First-principles data

Sn_1 on Pt(111) | PBEsol (remark: the same calculation in r2SCAN+rVV10 missed its lab check on metal adatoms) | adsorption energy relative to the free atom (negative = bound) -5.407 eV
a single Pd adatom on Zn(0001) | PBEsol (remark: the same calculation in r2SCAN+rVV10 missed its lab check on metal adatoms) | adsorption energy relative to the free atom (negative = bound) -3.456 eV
a single Ti adatom on Rh(111) under 1.5% of biaxial tension | r²SCAN+rVV10 (remark: this method missed its lab check on metal adatoms; the slab's magnetism may be an artefact) | adsorption energy relative to the free atom (negative = bound) -6.273 eV
isolated Co atom on a graphene sheet under 3% in-plane biaxial tensile strain | rev-vdW-DF2 (remark: the same calculation in r2SCAN+rVV10 missed its lab check on metal adatoms) | adsorption energy relative to the free atom (negative = bound) -1.502 eV